According to r²SCAN+rVV10, atomic F adsorbed on clean W(110) (coverage 0.88 per nm²) has a shortest F(adsorbate)-W(surface) bond length of 2.13 Å.